- Ba2ZrTaO6 (Fm-3m): DFT (PBE) (remark: doubtful: it includes the strain energy of another functional's geometry) ΔEf -3.11 eV per atom
- Ag2In2SeS3 (C2, monoclinic): SevenNet-0 (machine-learned potential) ΔEf -0.43 eV per atom
- BiSb3Se3Te3 (Pm, monoclinic), two-dimensional crystal, 1-layer slab: PET-OMat-S+D3(BJ) (machine-learned potential) ΔEf -0.14 eV per atom
- ordered GeS0.5Se0.5 (Pmn21, orthorhombic): rev-vdW-DF2 ΔEf -0.32 eV per atom
- yttrium orthocobaltite (R-3c, rhombohedral): DFT (PBE) ΔEf -2.38 eV per atom
- Ta2PdSe6 (C2/m, monoclinic), two-dimensional crystal, 1-layer slab: DFT-LDA (remark: doubtful: it includes the strain energy of another functional's geometry) ΔEf -0.58 eV per atom
- In3GaAlP5 (Imm2): DFT (PBEsol) ΔEf -0.30 eV per atom
- SrHfBi6 (P4/mmm, tetragonal): DFT (PBEsol) ΔEf -0.19 eV per atom